At the r2SCAN+rVV10 and r2SCAN level, In4As3P in Pmm2 shows an electron effective mass including polaronic renormalisation of 0.029 m_0 and a hole polaron effective mass of 0.37 m_0.

At the r2SCAN+rVV10 and r2SCAN level, Al5AuTe8 in P-42m shows an electron effective mass including polaronic renormalisation of 0.44 m_0 and a hole polaron effective mass of 0.84 m_0.

At the r²SCAN level, scandium dioxide (ScO2) in C2/m shows an electron effective mass including polaronic renormalisation of 4.0 m_0.

At the r2SCAN+rVV10 and r2SCAN level, palladium(II) fluoride (PdF2) in P2_1/c shows an electron effective mass including polaronic renormalisation of 2.3 m_0.

According to r²SCAN, Ag3VO4 in C2/c has an electron effective mass including polaronic renormalisation of 2.7 m_0.

At the r²SCAN level, Sr2ScNbO6 in C2/m shows an electron effective mass including polaronic renormalisation of 1.7 m_0.

According to r²SCAN, RhSbS in P2_13 has an electron effective mass including polaronic renormalisation of 2.5 m_0.

At the r²SCAN level, ZrSrSi3O9 in P-6c2 shows an electron effective mass including polaronic renormalisation of 2.0 m_0.

According to r²SCAN, SrAlGeH in P3m1 has an electron effective mass including polaronic renormalisation of 0.35 m_0 and a hole polaron effective mass of 0.68 m_0.

According to r2SCAN+rVV10 and r2SCAN, potassium dithiomolybdate (K2MoO2S2) in C2/c has an electron effective mass including polaronic renormalisation of 5.4 m_0.

According to r²SCAN, FeMg2Na2H8 in Pbam has an electron effective mass including polaronic renormalisation of 2.6 m_0.

According to r²SCAN, Nb8Cu2O21 in C2/m has an electron effective mass including polaronic renormalisation of 3.6 m_0.